DFT results

## amorphous InGaZnO4 (cooled at 3 K/ps), O atom (bonded to 2 Ga and 1 Zn; 2.97 Å from the defect) at an O vacancy holding one H (charge -1; as H on metal; the missing O was bonded to 2 Ga and 2 Zn; nearest metals Zn at 1.3 Å, Zn at 1.6 Å, Ga at 2.3 Å, In at 2.8 Å and Ga at 3.2 Å)
LAK on r2SCAN geometries results
remark: such values missed their lab check; a learned potential made the glass; it may ionize in a larger cell; metals trap two of the electrons, and in HSE06 such forms are almost never as stable as charge +1
¹⁷O quadrupole coupling C_Q (eQV_zz/h): 3.69 MHz